Computed values

Formula, Symmetry, Case, Functional, Remark, Result
CaCuOS, "Cmcm, #63", -, WC, -, electronic DOS in a window of about ±0.2 eV centered on the Fermi energy 0.602 states/eV per atom
GaIn2S3, "Immm, #71", -, r²SCAN, -, electronic DOS in a window of about ±0.2 eV centered on the Fermi energy 0.272 states/eV per atom
TaNb2, Fmmm, -, GGA-PBE, -, electronic DOS in a window of about ±0.2 eV centered on the Fermi energy 1.461 states/eV per atom; avg. Fermi velocity vF 4.630 10⁵ m/s
MoPdSi3W, "Amm2, #38", -, GGA-PBEsol, -, electronic DOS in a window of about ±0.2 eV centered on the Fermi energy 0.742 states/eV per atom
FeLa2MnO6, "R-3, #148", +2% uniaxial strain along [0001], rSCAN, not the ground state, electronic DOS in a window of about ±0.2 eV centered on the Fermi energy 0.211 states/eV per atom; spin polarization near the Fermi level -100 %; largest atomic spin magnetic moment 3.798 μ_B
ordered Ta0.5Nb0.5Co3, "P4/mmm, #123", -1.6% biaxial strain in the (001) plane, LDA, -, electronic DOS in a window of about ±0.2 eV centered on the Fermi energy 1.024 states/eV per atom
IrNiGe, P63/mmc, -, LDA, -, electronic DOS in a window of about ±0.2 eV centered on the Fermi energy 0.558 states/eV per atom
Ag5CuSn2, "Pmm2, #25", +1% uniaxial strain along [010], r²SCAN, -, electronic DOS in a window of about ±0.2 eV centered on the Fermi energy 0.258 states/eV per atom; strain energy 0.368 meV atom⁻¹; applied uniaxial stress (σ > 0 for tension) 0.695 GPa